Simulation summary

monoclinic PtPdSe$_4$ (P2$_1$/c), -1% axial strain in the [001] direction / HSEsol / calculated lowest direct bandgap 1.352 eV
trigonal Tl$_9$Sb$_2$AsS$_9$ (P3m1), +3% biaxial strain parallel to (11$\bar{2}$0), zero out-of-plane strain / GGA-PBE / calculated band gap E$_g$ 1.61 eV
SrSnO3 (R-3), -1% uniaxial strain along [0001] / GGA-PBEsol / ⟨ε$_⊥$⟩ 0.222 %
rhombohedral Li$_2$BiNbO$_6$ (R$\bar{3}$) / PBE0@PBE / calculated lowest direct bandgap 3.832 eV
trigonal GaAl$_2$As$_2$Bi (P3m1), using the GaAl$_2$As$_2$Sb cell parameters / r²SCAN / bulk elastic modulus 69 GPa
tetragonal WSO$_6$ (P4mm) / LDA+U (remark: doubtful: it relaxed to a cell whose proportions differ from the given one's by over 8%) / volume per atom 11.6 A^3/atom
monoclinic Ga$_4$InP$_3$As$_2$ (Cm) / PET-OMAD-S (machine-learned potential) / formation energy per atom -0.32 eV/atom
monoclinic MgGeN$_2$ (P2$_1$/c) / GGA-PBEsol / unit-cell edge length a 5.538 Å / cell parameter along the b axis 6.521 Å / c lattice constant 5.541 Å / theoretical density 4.150 g/cm^3 / average nearest-neighbor distance ⟨d$_{NN}$⟩ 1.915 Å / conventional-cell β 92.02 degrees; vs experimental value: MgGeN2 (Pna21): density 4.41 g/cm³ (X-ray density, X-ray powder diffraction)